First-principles data

Pb2Te3 (space group C2/c, monoclinic) was studied in r2SCAN+rVV10, where its Wulff shape elongation equals 1.29, its flatness of the Wulff construction equals 1.029, its surface area fraction of the dominant form on the equilibrium crystal shape equals 35 %, its weighted surface energy of the Wulff shape equals 0.35 J m-2, its nanoparticle formation energy (size 5 nm) equals -0.217 eV atom⁻¹ and its particle sphericity from the Wulff construction equals 0.93. Within r2SCAN, LiGaPo2 (space group I-42d) is found to have a Wulff shape elongation of 1.09, a flatness of the Wulff construction of 1, a surface area fraction of the dominant form on the equilibrium crystal shape of 46.9 %, a weighted surface energy of the Wulff shape of 0.28 J m-2 and a particle sphericity from the Wulff construction of 0.93. Ta2Ge (space group Pnma, orthorhombic) was studied in r2SCAN, where its Wulff shape elongation equals 1.03, its flatness of the Wulff construction equals 1, its surface area fraction of the dominant form on the equilibrium crystal shape equals 38.6 %, its weighted surface energy of the Wulff shape equals 2.20 J m-2, its nanoparticle formation energy (size 5 nm) equals -0.087 eV atom⁻¹ and its particle sphericity from the Wulff construction equals 0.94. Within r2SCAN, Al3Mn (space group I4/mmm, tetragonal) is found to have a Wulff shape elongation of 1.04, a flatness of the Wulff construction of 1, a surface area fraction of the dominant form on the equilibrium crystal shape of 98 %, a weighted surface energy of the Wulff shape of 0.92 J m-2, a nanoparticle formation energy (size 5 nm) of -0.103 eV atom⁻¹ and a particle sphericity from the Wulff construction of 0.86. Within r2SCAN+rVV10, LiKTe (space group P4/nmm, tetragonal) is found to have a Wulff shape elongation of 1, a flatness of the Wulff construction of 1.746, a surface area fraction of the dominant form on the equilibrium crystal shape of 36 %, a weighted surface energy of the Wulff shape of 0.34 J m-2, a nanoparticle formation energy (size 5 nm) of -1.175 eV atom⁻¹ and a particle sphericity from the Wulff construction of 0.89. Ga3Rh4Y (space group R-3m, rhombohedral) was studied in r2SCAN, where its Wulff shape elongation equals 1, its flatness of the Wulff construction equals 1.029, its surface area fraction of the dominant form on the equilibrium crystal shape equals 39 %, its weighted surface energy of the Wulff shape equals 1.51 J m-2, its nanoparticle formation energy (size 5 nm) equals -0.614 eV atom⁻¹ and its particle sphericity from the Wulff construction equals 0.95. Hf2N (space group P-3m1, trigonal) was studied in r2SCAN, where its Wulff shape elongation equals 1.11, its flatness of the Wulff construction equals 1, its surface area fraction of the dominant form on the equilibrium crystal shape equals 76 %, its weighted surface energy of the Wulff shape equals 1.943 J m-2, its nanoparticle formation energy (size 5 nm) equals -1.106 eV atom⁻¹ and its particle sphericity from the Wulff construction equals 0.88. La2SiO5 (space group P2_1/c, monoclinic) was studied in r2SCAN, where its Wulff shape elongation equals 1.103, its flatness of the Wulff construction equals 1.12, its surface area fraction of the dominant form on the equilibrium crystal shape equals 25 %, its weighted surface energy of the Wulff shape equals 0.91 J m-2, its nanoparticle formation energy (size 5 nm) equals -3.494 eV atom⁻¹ and its particle sphericity from the Wulff construction equals 0.91. IrCsP (space group P4/nmm, tetragonal) was studied in vdW-DF3-opt2, where its Wulff shape elongation equals 1, its flatness of the Wulff construction equals 3.83, its surface area fraction of the dominant form on the equilibrium crystal shape equals 63 %, its weighted surface energy of the Wulff shape equals 0.28 J m-2, its nanoparticle formation energy (size 5 nm) equals -0.461 eV atom⁻¹ and its particle sphericity from the Wulff construction equals 0.70. Within r2SCAN+rVV10, SrGa2As2 (space group P2/m) is found to have a Wulff shape elongation of 1.12, a flatness of the Wulff construction of 1.08, a surface area fraction of the dominant form on the equilibrium crystal shape of 67 %, a weighted surface energy of the Wulff shape of 0.62 J m-2, a nanoparticle formation energy (size 5 nm) of -0.651 eV atom⁻¹ and a particle sphericity from the Wulff construction of 0.805. Within r2SCAN, RuV2Ti2 (space group I4/mmm, tetragonal) is found to have a Wulff shape elongation of 1, a flatness of the Wulff construction of 1.04, a weighted surface energy of the Wulff shape of 2.46 J m-2, a nanoparticle formation energy (size 5 nm) of -0.074 eV atom⁻¹ and a particle sphericity from the Wulff construction of 0.97. VTe3 (space group Cmcm) was studied in r2SCAN+rVV10 (remark: with most of the surface rearranged), where its Wulff shape elongation equals 1.1, its flatness of the Wulff construction equals 1.92, its surface area fraction of the dominant form on the equilibrium crystal shape equals 34 %, its weighted surface energy of the Wulff shape equals 0.34 J m-2, its nanoparticle formation energy (size 5 nm) equals -0.175 eV atom⁻¹ and its particle sphericity from the Wulff construction equals 0.87. Within r2SCAN+rVV10, DyNaSe2 (space group R-3m, rhombohedral) is found to have a Wulff shape elongation of 1, a flatness of the Wulff construction of 1.17, a surface area fraction of the dominant form on the equilibrium crystal shape of 81 %, a weighted surface energy of the Wulff shape of 0.58 J m-2, a nanoparticle formation energy (size 5 nm) of -1.867 eV atom⁻¹ and a particle sphericity from the Wulff construction of 0.84. Within r2SCAN+rVV10, Cs2GeSe4 (space group C2/m, monoclinic) is found to have a Wulff shape elongation of 1.35, a flatness of the Wulff construction of 1.14, a surface area fraction of the dominant form on the equilibrium crystal shape of 32 %, a weighted surface energy of the Wulff shape of 0.22 J m-2, a nanoparticle formation energy (size 5 nm) of -0.873 eV atom⁻¹ and a particle sphericity from the Wulff construction of 0.89. Zr2GeTe (space group R3m) was studied in r2SCAN, where its Wulff shape elongation equals 1, its flatness of the Wulff construction equals 1.15, its surface area fraction of the dominant form on the equilibrium crystal shape equals 67.8 %, its weighted surface energy of the Wulff shape equals 1.01 J m-2, its nanoparticle formation energy (size 5 nm) equals -0.770 eV atom⁻¹ and its particle sphericity from the Wulff construction equals 0.87. Within r2SCAN+rVV10, HgGeSb2 (space group I-42d) is found to have a Wulff shape elongation of 1.01, a flatness of the Wulff construction of 1, a surface area fraction of the dominant form on the equilibrium crystal shape of 23 %, a weighted surface energy of the Wulff shape of 0.521 J m-2, a nanoparticle formation energy (size 5 nm) of 0.221 eV atom⁻¹ and a particle sphericity from the Wulff construction of 0.98. Within r2SCAN, Ga8Co2Tc (space group Cmmm, orthorhombic) (remark: with most of the surface rearranged) is found to have a Wulff shape elongation of 1.06, a flatness of the Wulff construction of 1.039, a surface area fraction of the dominant form on the equilibrium crystal shape of 18 %, a weighted surface energy of the Wulff shape of 1.27 J m-2, a nanoparticle formation energy (size 5 nm) of 0.008 eV atom⁻¹ and a particle sphericity from the Wulff construction of 0.95. Within r2SCAN+rVV10, Al12Mo (space group Im-3, cubic) is found to have a Wulff shape elongation of 1, a flatness of the Wulff construction of 1, a surface area fraction of the dominant form on the equilibrium crystal shape of 49 %, a weighted surface energy of the Wulff shape of 1.39 J m-2, a nanoparticle formation energy (size 5 nm) of 0.074 eV atom⁻¹ and a particle sphericity from the Wulff construction of 0.97. Within r2SCAN, ZrSi2 (space group Cmcm) is found to have a Wulff shape elongation of 1.1, a flatness of the Wulff construction of 1.12, a surface area fraction of the dominant form on the equilibrium crystal shape of 26 %, a weighted surface energy of the Wulff shape of 1.56 J m-2, a nanoparticle formation energy (size 5 nm) of -0.451 eV atom⁻¹ and a particle sphericity from the Wulff construction of 0.95. Ge2SiO6 (space group Ibam, orthorhombic) was studied in r2SCAN (remark: with most of the surface rearranged), where its Wulff shape elongation equals 1.02, its flatness of the Wulff construction equals 1.093, its surface area fraction of the dominant form on the equilibrium crystal shape equals 54 %, its weighted surface energy of the Wulff shape equals 1.03 J m-2, its nanoparticle formation energy (size 5 nm) equals -2.011 eV atom⁻¹ and its particle sphericity from the Wulff construction equals 0.88. Ti3C2As (space group P6_3/mmc, hexagonal) was studied in r2SCAN, where its Wulff shape elongation equals 1.01, its flatness of the Wulff construction equals 1, its surface area fraction of the dominant form on the equilibrium crystal shape equals 43 %, its weighted surface energy of the Wulff shape equals 1.80 J m-2, its nanoparticle formation energy (size 5 nm) equals -0.831 eV atom⁻¹ and its particle sphericity from the Wulff construction equals 0.91. Within r2SCAN+rVV10, Nd2Te (space group I4/mmm, tetragonal) is found to have a Wulff shape elongation of 1.17, a flatness of the Wulff construction of 1, a surface area fraction of the dominant form on the equilibrium crystal shape of 32 %, a weighted surface energy of the Wulff shape of 1.01 J m-2, a nanoparticle formation energy (size 5 nm) of -0.922 eV atom⁻¹ and a particle sphericity from the Wulff construction of 0.96. Within r2SCAN, Co4Sr6O13 (space group Cmmm, orthorhombic) is found to have a Wulff shape elongation of 1.02, a flatness of the Wulff construction of 1.29, a surface area fraction of the dominant form on the equilibrium crystal shape of 39 %, a weighted surface energy of the Wulff shape of 0.817 J m-2, a nanoparticle formation energy (size 5 nm) of -2.127 eV atom⁻¹ and a particle sphericity from the Wulff construction of 0.88. Within r2SCAN, Ga2Co3Mn3 (space group Pmmm, orthorhombic) is found to have a Wulff shape elongation of 1.02, a flatness of the Wulff construction of 1.05, a weighted surface energy of the Wulff shape of 1.756 J m-2, a nanoparticle formation energy (size 5 nm) of -0.028 eV atom⁻¹ and a particle sphericity from the Wulff construction of 0.93. C40 CrSi2 (space group P6222) was studied in r2SCAN, where its Wulff shape elongation equals 1, its flatness of the Wulff construction equals 1.02, its weighted surface energy of the Wulff shape equals 2.179 J m-2, its nanoparticle formation energy (size 5 nm) equals -0.047 eV atom⁻¹ and its particle sphericity from the Wulff construction equals 0.95. Within r2SCAN+rVV10, NiFe4 (space group Fmmm, orthorhombic) is found to have a Wulff shape elongation of 1, a flatness of the Wulff construction of 1.003, a weighted surface energy of the Wulff shape of 2.80 J m-2, a nanoparticle formation energy (size 5 nm) of 0.225 eV atom⁻¹ and a particle sphericity from the Wulff construction of 0.97. Within r2SCAN+rVV10, ordered Hg0.5Zn0.5Te (space group P-4m2, tetragonal) is found to have a Wulff shape elongation of 1, a flatness of the Wulff construction of 1.13, a surface area fraction of the dominant form on the equilibrium crystal shape of 50 %, a weighted surface energy of the Wulff shape of 0.336 J m-2, a nanoparticle formation energy (size 5 nm) of -0.252 eV atom⁻¹ and a particle sphericity from the Wulff construction of 0.93. ordered Hf0.5Zr0.5TiP (space group I4mm, tetragonal) was studied in r2SCAN, where its Wulff shape elongation equals 1.12, its flatness of the Wulff construction equals 1, its surface area fraction of the dominant form on the equilibrium crystal shape equals 48 %, its weighted surface energy of the Wulff shape equals 2.07 J m-2, its nanoparticle formation energy (size 5 nm) equals -0.976 eV atom⁻¹ and its particle sphericity from the Wulff construction equals 0.95. Zr2Co (space group I4/mcm) was studied in r2SCAN, where its Wulff shape elongation equals 1.04, its flatness of the Wulff construction equals 1, its weighted surface energy of the Wulff shape equals 1.89 J m-2, its nanoparticle formation energy (size 5 nm) equals 0.103 eV atom⁻¹, its particle sphericity from the Wulff construction equals 0.98 and its proportion of the equilibrium crystal habit covered by {001} faces equals 4 %. W3La2O12 (space group C2/c, monoclinic) was studied in r2SCAN (remark: with most of the surface rearranged), where its Wulff shape elongation equals 1.32, its flatness of the Wulff construction equals 1.07, its surface area fraction of the dominant form on the equilibrium crystal shape equals 27 %, its weighted surface energy of the Wulff shape equals 0.561 J m-2, its nanoparticle formation energy (size 5 nm) equals -2.797 eV atom⁻¹ and its particle sphericity from the Wulff construction equals 0.92. In2Se (space group P-3m1, trigonal) was studied in r2SCAN+rVV10, where its Wulff shape elongation equals 1.07, its flatness of the Wulff construction equals 1, its weighted surface energy of the Wulff shape equals 0.38 J m-2, its nanoparticle formation energy (size 5 nm) equals -0.308 eV atom⁻¹ and its particle sphericity from the Wulff construction equals 0.96. Within r2SCAN, Y4C5 (space group Pbam, orthorhombic) is found to have a Wulff shape elongation of 1.15, a flatness of the Wulff construction of 1.306, a surface area fraction of the dominant form on the equilibrium crystal shape of 41 %, a weighted surface energy of the Wulff shape of 1.20 J m-2, a nanoparticle formation energy (size 5 nm) of -0.311 eV atom⁻¹ and a particle sphericity from the Wulff construction of 0.90.